Compound & Space group & Case & Functional & Remark & Result \\
\hline
rhombohedral AgInSe$_{2}$ & R$\bar{3}$m, rhombohedral & +1.5% uniaxial strain along [1-100] & PET-OMAD-S (machine-learned potential) & - & frequency of the lowest Γ-point optical mode (negative values denote imaginary frequencies) 58.12 1/cm \\
rhombohedral Mg$_{4}$Se$_{7}$O & R3, rhombohedral & - & DFT (LDA) & - & m$_{e}$* 0.59 m0 \\
orthorhombic SrNiAuZn$_{2}$ & Cmcm, orthorhombic & - & DFT (PBEsol) & - & cell volume per atom 18.9 Å³ per atom \\
cubic ZrOsIrAl & F$\bar{4}$3m, cubic & - & DFT (r2SCAN) & doubtful & m$_{e}$* 0.41 m0 \\
tetragonal ordered Mg$_{0.5}$Cd$_{0.5}$SiAs$_{2}$ & I$\bar{4}$, tetragonal & +2.4% uniaxial strain along [110], other dimensions held & DFT (r2SCAN) & - & energy relative to the unstrained structure 4.810 meV atom⁻¹; σ (uniaxial, tension positive) 2.659 GPa \\
tetragonal Ta$_{2}$RhAu & P4/mmm, tetragonal & - & rev-vdW-DF2 & - & density of states within about 0.4 eV of the Fermi energy 0.634 states/eV per atom \\
Mg3La3CuAu2Zn3 & Imm2 & - & DFT (PBEsol) & - & cell volume per atom 21.3 Å³ per atom \\
tetragonal K$_{2}$NaNbO$_{4}$ & I$\bar{4}$, tetragonal & - & MACE-MPA-0 (machine-learned potential) & - & single-crystal elastic constant C44 19.83 GPa; ν$_{H}$ 0.330; polycrystalline P-wave velocity 4.304 km/s; shear sound speed (polycrystalline) 2.167 km/s; Debye temperature from elastic constants 266.2 K \\